DFT results

At the ωB97M-V//PBE0-D3(BJ) level, the gas-phase reaction BiMe2(SH) → BiMe2 + SH (remark: not checked against measurements) shows a bond dissociation enthalpy at 298 K of 245.2 kJ/mol, a Gibbs energy of reaction at 298 K and 1 bar of 203 kJ/mol, a Gibbs energy of reaction at 500 K and 1 bar of 174 kJ/mol and a Gibbs energy of reaction at 700 K and 1 bar of 145 kJ/mol.
According to ωB97M(2)//PBE0-D3(BJ), the gas-phase reaction Ru(MeCp)2 → Ru(MeCp) + MeCp (remark: not checked against measurements; far from the other functionals) has a bond dissociation enthalpy at 298 K of 621.6 kJ/mol.